formula, symmetry, case, observed, theory, remark, result
TiVMo2O6, #146, +2% uniaxial strain parallel to [0001], -, r2SCAN meta-GGA, -, calculated band gap 0.00 eV
InAl2N3, #38, -, -, HSE06 hybrid DFT, -, volume 11.5 Å³ per atom
Hg2PoTe, #123, +2% uniaxial strain parallel to [110], -, HSE12, -, volume 29.4 Å³ per atom
Al7N2P2As3, #8, -, -, GGA-PBEsol, doubtful, mean electron effective mass 0.31 electron masses
In3GaAl2As6, #21, -, -, r2SCAN meta-GGA, -, formation energy -0.47 eV per atom
Al3PBi2, #123, -, -, GGA-PBEsol, -, density of states within about 0.2 eV of the Fermi level 0.467 states/eV per atom
TaSn2PtS8, #10, "biaxial ε∥ = -0.5%, (001) plane", -, rev-vdW-DF2, -, "energy relative to the unstrained cell 0.502 meV/atom; mean in-plane stress, positive in tension -0.772 GPa"
Mn2MoSeTe5, #8, -, -, r2SCAN+rVV10, doubtful, density of states within about 0.2 eV of the Fermi level 0.493 states/eV per atom; spin polarisation near the Fermi level -4.25 %; largest spin moment on one atom 3.646 μB
BaSnO3 (barium stannate), #11, -, -, HSE06 hybrid DFT, -, mean distance from the Sn site to its 5 nearest neighbours 2.025 Å
rutile tin dioxide, -, "-2.25% equibiaxial strain in (100), other strain components zero", unstrained SnO2 (P42/mnm): electron mass = 0.3 m_e (density-of-states), GGA-PBEsol, -, mean electron effective mass 0.22 electron masses
Ta3B4, #71, -1.5% uniaxial strain parallel to [001], -, GGA-PBEsol, -, "density of states within about 0.2 eV of the Fermi level 0.264 states/eV per atom; energy relative to the unstrained cell 3.982 meV/atom; uniaxial stress, positive in tension -8.284 GPa"
BaCdBiF, #129, -, -, r2SCAN meta-GGA, -, volume 26.9 Å³ per atom
YAu3Si2, P6/mmm, -, -, AM05, -, density of states within about 0.2 eV of the Fermi level 0.411 states/eV per atom
BaPdCl6, #166, -, -, PET-OMat-S+D3(BJ) (machine-learned potential), -, volume 25.2 Å³ per atom
Hf4Mn2Fe3Co3, #12, -, -, r2SCAN meta-GGA, -, net magnetic moment 1.07 μB per atom
MnFe6, C2/m, "+3% uniaxial strain along [010], other dimensions held", -, PBEsol+DMFT, not the ground state, calculated band gap 0.00 eV